Computed values

bare monoclinic HfO2(-111), Si atom (in C3H9Si; bonded to 3 C, and to O of the surface) of reacted SiMe3F (split into C3H9Si (on O) and F (on Hf)), coverage 0.76 per nm²
functional: r2SCAN+rVV10
remark: other products may be lower
smallest bond length d(Si–C): 1.85 Å
maximum bond distance r_max(Si–C): 1.88 Å
d(Si–O_surf): 1.67 Å
height above the topmost non-hydrogen atom of the adsorbate-free surface: 1.7 Å

Al₃GaP₄ (P4̄3m), point defect K_Al, chemically ordered alloy
functional: DD-RSH-CAM
shortest K–P bond length, q = +3: 3.02 Å
displacement of K from the lattice site in charge state +3: 0.95 Å
shortest K–P bond length, q = +1: 2.85 Å
displacement of K from the lattice site in charge state +1: 0.68 Å
shortest K–P bond length, q = 0: 2.78 Å
displacement of K from the lattice site in charge state 0: 0.71 Å

anti-aligned bilayer MgI₂ under interlayer sliding (initial stacking AbC AcB, final stacking AbC BaC), site order: bottom to top, uppercase = anion
functional: rev-vdW-DF2
remark: not checked against measurements; sensitive to the choice of valence shells
interlayer binding energy: 12.90 meV/Å^2
sliding energy barrier: 14.99 meV per unit cell
E_barrier/A for interlayer sliding: 1.003 meV/Å^2
maximum interlayer shear stress: 212 MPa

NbF₄(py)⁺ + F + 2 e⁻ channel of gas-phase electron-impact ionization of NbF₅(py), py: pyridine
functional: ωB97M-V//ωB97X-D3(BJ)
remark: not checked against measurements
thermochemical threshold Eth(0 K): 12.18 eV

C (Fd3̄m), Si_C-Vac_C pair, charge +1, spin 1/2, about C2h symmetry, nucleus: C with 3 C at 1.52 to 1.54 Å and 1 Si at 1.98 Å, with the most spin, mean of 2 alike
functional: HSE
A_iso(¹³C): 71.5 MHz
dipolar ¹³C hyperfine coupling constant T (A∥ = a_iso + 2T): 22.9 MHz
net spin within the atom's Voronoi cell: 0.196 electrons
PAW-sphere s spin population of the atom: 0.014 electrons
integrated p spin density inside the atomic PAW sphere: 0.123 electrons

(100) surface of Si₀.₅Ge₀.₅ in the 2×1 reconstruction with one F at each end of every dimer, etch step F2(g) → F (on a further Ge and a further Ge) + F (on the site's neighbour Ge), with the surface's Ge-Ge parted (the first reaction of F2 near the Si-Ge back bond of (*Ge)(*GeF)(*Si)SiF), near the site: one Ge that starts bonded to Si at 2.39, Ge at 2.44, Ge at 2.44 and Ge at 2.45 Å, 1.22 nm² cell
functional: transition-state theory on HSE06-D3(BJ)//r2SCAN+rVV10
remark: r2SCAN+rVV10 missed its lab check on barriers; another bond may react more easily; one random arrangement of the alloy
log₁₀ of the barrier-crossing rate (s⁻¹ per free site) from the gas phase at 25 °C and 1 Torr: 1.6
log₁₀ of the barrier-crossing rate (s⁻¹ per free site) from the gas phase at 250 °C and 1 Torr: 2.3
log₁₀ of the barrier-crossing rate (s⁻¹ per free site) from the gas phase at 600 °C and 1 Torr: 2.8

fivefold-coordinated site on FeF₃(011̄2), reaction Fe* + 3 F* + 3 Sn(acac)2(g) → Fe vacancy + Fe(acac)3(g) + 3 SnF(acac)(g) at a top Fe atom (originally bonded to 5 F), 1.33 nm^2 surface supercell
functional: RPBE//r2SCAN+rVV10
remark: r2SCAN+rVV10 missed its lab check on which materials etch; another spin state is close in energy
energy of the overall reaction per atom removed: 0.68 eV

bare monoclinic ZrO2(-111), C atom (bonded to 2 H, C and Al, and to Zr of the surface) of intact adsorbed AlEt3, coverage 0.75 per nm²
functional: HSE06 ΔSCF on r2SCAN+rVV10 geometries
remark: its lab check passed, but had no case like this
EB(C 1s) (adsorbate-free surface E_vac = 0, calibrated to one experimental line): 288.64 eV

Ge(001)-(2×1) with no spectator adsorbates around the reaction site, reaction SnH2* → SnH* + H* (decomposition of an adsorbed fragment; the group's H moves to a surface Ge atom that is two bonds from its site) bridging the two atoms of one dimer (Ge and Ge), periodic surface cell, 2.56 nm²
functional: transition-state theory on r2SCAN+rVV10
remark: this method missed its lab check on barriers
log10 k (k in s⁻¹) at 300 °C: 8.7
log10 k (k in s⁻¹) at 400 °C: 9.2
log10 k (k in s⁻¹) at 500 °C: 9.6

layered perovskite Sr₅Ti₄O₁₃ (Ruddlesden-Popper) with 1 Al and 1 Nb in place of Ti for every 2 formula units, lowest-energy arrangement found, stress-free, space group C2, axes of the ideal Ruddlesden-Popper cell with a ≤ b
functional: r2SCAN+rVV10
remark: not checked against measurements
unit cell parameter a: 3.888 Å
b-axis length: 3.888 Å
lattice constant c: 35.929 Å
V/f.u.: 271.59 Å^3
average bond angle at the anions bridging octahedra: 178.0 degrees

gas-phase reaction Zr(OH)(OMe)3 → Zr(OH)(OMe)2 + OMe
functional: a collision-limit estimate on PBE0-D3(BJ)
remark: not checked against measurements
maximum possible log10 k∞ at 200 °C, k∞ in s⁻¹: -31.0
maximum possible log10 k∞ at 300 °C, k∞ in s⁻¹: -22.3
maximum possible log10 k∞ at 400 °C, k∞ in s⁻¹: -16.1

beta-Ga₂O₃, Fe_Ga-Li_Ga pair, lowest-energy structure taken separately for each charge
functional: HSE
remark: its two charges lie on unlike sites or axes; not checked against measurements
double acceptor level (-/2-) above Ev: 1.77 eV
linear pressure coefficient of ε(-1/-2) − E_VBM: 33 meV/GPa
∂(E_CBM − ε(-1/-2))/∂P: 13 meV/GPa

MgZnO2 (Pmc21) with Ga on 12.5% of the Zn sites (2.6×10²¹ cm⁻³), ordered alloy, periodic array of neutral dopants, at the undoped r2SCAN lattice, no spin-orbit coupling
functional: LAK on r2SCAN geometries
remark: not checked against measurements
VBM energy of the doped crystal relative to the pristine VBM, after alignment at the host cores: -0.115 eV
spectral weight retained by the valence band edge: 88 %
atom-projected weight of Ga at the valence band edge EV: 0.2 %
doping-induced conduction band edge shift (aligned at the host cores): -0.194 eV
unfolded spectral weight of the conduction band minimum: 98 %
fraction of the conduction band edge state on gallium: 7.1 %

TiSi (Pnma), Ca on Ti's site
functional: RPBE on r2SCAN geometries
remark: not checked against measurements
Ca impurity formation energy, referenced to bulk Ca and bulk Ti: 2.36 eV

amorphous In-Zn oxide (In:Zn = 1:2), O atom (bonded to 1 In and 3 Zn; 2.76 Å from the defect) at an O vacancy holding one H (charge +1; as H on metal; the missing O was bonded to 2 In and 2 Zn; nearest metals Zn at 1.9 Å, In at 2.1 Å, In at 2.2 Å, Zn at 2.7 Å and Zn at 3.4 Å)
functional: HSE06 on r2SCAN geometries
remark: such values missed their lab check; a learned potential made the glass; includes a lasting rearrangement of the glass; the sign means little, as η is near 1
C_Q(¹⁷O): -1.60 MHz

ligand detachment step Ir(CH₃C(O)CHC(CH₂)O)(CH3COCHCOCH3)* → Ir(CH3COCHCOCH3)* + CH₃C(O)CHC(CH₂)O* on Ir(100), acac: acetylacetonate
functional: harmonic transition-state theory on r2SCAN+rVV10//rev-vdW-DF2
remark: the same calculation in rev-vdW-DF2 missed its lab check on barriers; the barrier may be far too high, as the path may not begin at the reactant's lowest pose
log10(k1/s⁻¹), forward step, T = 200 °C: 0.0
log10(k1/s⁻¹), forward step, T = 300 °C: 2.6
log10(k1/s⁻¹), forward step, T = 400 °C: 4.4
log10 of the reverse rate constant in s⁻¹ at 300 °C, per site at unit coverages: 0.9